{"formula": "YZrPd2", "sg": "Amm2, #38", "xc": "PET-MAD-S 1.6 (machine-learned potential)", "compression modulus [GPa]": 102}
{"formula": "ScSeF", "sg": "C2/m, #12", "xc": "rVV10", "compression modulus [GPa]": 71}
{"formula": "Mg2Sc2Cu3Zn", "sg": "P-4m2, #115", "xc": "PBEsol", "compression modulus [GPa]": 85}
{"formula": "Zr4PdPt", "sg": "P4/mmm, #123", "xc": "HSE06", "compression modulus [GPa]": 137}
{"formula": "LuScAl2O6", "sg": "R3, #146", "xc": "PBEsol", "compression modulus [GPa]": 175}
{"formula": "SrInGaSnO6", "sg": "R3", "xc": "PBEsol", "compression modulus [GPa]": 144}
{"formula": "AgInSn", "sg": "I4mm", "xc": "PBEsol", "compression modulus [GPa]": 64}
{"formula": "Hf2ZrSe5S", "sg": "Cm, #8", "xc": "PET-MAD-S 1.6 (machine-learned potential)", "compression modulus [GPa]": 47}
{"formula": "V2Al3", "sg": "C2/m", "xc": "HSE06", "compression modulus [GPa]": 141}
{"formula": "Ti3RuZnCd", "sg": "I4/mmm, #139", "xc": "HSE06", "compression modulus [GPa]": 140}
{"formula": "PbGe5", "sg": "Imm2, #44", "xc": "HSE06", "compression modulus [GPa]": 59}
{"formula": "CsRbCa2As2", "sg": "P4mm", "xc": "PBEsol", "compression modulus [GPa]": 22}
{"formula": "NbW2C2N", "sg": "Amm2, #38", "xc": "PET-OMat-S (machine-learned potential)", "compression modulus [GPa]": 355}
{"formula": "ScTiRh", "sg": "P4/nmm", "xc": "PET-OMAD-S (machine-learned potential)", "compression modulus [GPa]": 103}
{"formula": "TiNb3V2Bi2", "sg": "I4mm", "xc": "PBEsol", "compression modulus [GPa]": 145}
{"formula": "Ga2Al2N3P", "sg": "Cmm2", "xc": "PBEsol", "compression modulus [GPa]": 151}
{"formula": "CdHg3Se3Te", "sg": "Cm, #8", "xc": "PET-OMAD-S (machine-learned potential)", "compression modulus [GPa]": 46}
{"formula": "Zn4SeS2Te", "sg": "Cm, #8", "xc": "PET-MAD-S 1.6 (machine-learned potential)", "compression modulus [GPa]": 62}
{"formula": "Na2HgSiSSe3", "sg": "Cm, #8", "xc": "PBEsol", "compression modulus [GPa]": 29}
{"formula": "TlGeSbI6", "sg": "P312, #149", "xc": "PBEsol", "compression modulus [GPa]": 15}
{"formula": "WAlO4", "sg": "P21/c, #14", "xc": "PBEsol", "compression modulus [GPa]": 235}
{"formula": "IrAuCu2", "sg": "R3m, #160", "xc": "PBEsol", "compression modulus [GPa]": 215}
{"formula": "CdIn2SiO6", "sg": "R-3, #148", "xc": "r²SCAN", "compression modulus [GPa]": 167}
{"formula": "RhCu5", "sg": "Cmmm, #65", "xc": "PBEsol", "compression modulus [GPa]": 186}